Simulation summary

Crystal & Case & Method & Remark & Result \\
\hline
amorphous gallium zinc oxide with an atomic Ga:Zn ratio of 5:1 & Ga atom (bonded to 4 O; 3.33 Å from the defect) at an O vacancy (charge +2; the missing O was bonded to 3 Ga and 1 Zn; nearest metals Ga at 2.1 Å, Ga at 2.3 Å, Ga at 2.8 Å, Zn at 2.9 Å and Ga at 3.1 Å) & LAK on r2SCAN geometries & such values missed their lab check; a learned potential made the glass; includes a lasting rearrangement of the glass & ⁷¹Ga quadrupole coupling constant (C_Q) -13.0 MHz \\
amorphous Ga-Zn oxide (Ga:Zn = 1:2) & Ga atom (bonded to 4 O at 1.81 to 1.92 Å) (the higher in coupling of 2 such), defect-free, quenched sample 1 & r2SCAN with semicore states & such values missed their lab check; a learned potential made the glass & ⁷¹Ga quadrupole coupling constant (C_Q) -19.9 MHz \\
non-crystalline Ga$_2$O$_3$ & Ga atom (bonded to 4 O; 3.43 Å from the defect) at an O vacancy (charge +2; the missing O was bonded to 3 Ga; nearest metals Ga at 2.2 Å, Ga at 2.4 Å, Ga at 2.7 Å, Ga at 3.4 Å and Ga at 3.5 Å) & HSE06 on r2SCAN geometries & such values missed their lab check; a learned potential made the glass & ⁷¹Ga quadrupole coupling constant (C_Q) 22.2 MHz \\
amorphous InGaZnO_x (In/Ga/Zn molar ratio 4/2/3) & Ga atom (bonded to 5 O; 2.33 Å from the defect) at interstitial H (charge +1; as a hydroxyl; nearest metals Ga at 2.3 Å, Zn at 2.4 Å, Ga at 2.8 Å, In at 3.1 Å and Zn at 3.2 Å) & DFT (r2SCAN) & such values missed their lab check; a learned potential made the glass & ⁷¹Ga quadrupole coupling constant (C_Q) -14.1 MHz; EFG asymmetry parameter η 0.32 \\